Calculated properties

Within RPBE//rev-vdW-DF2, the reaction MoOF3* → MoOF2* + F* on Mo(110) (remark: this method puts whole depositions too far uphill) is found to have a reaction energy with each species adsorbed separately of 0.00 eV.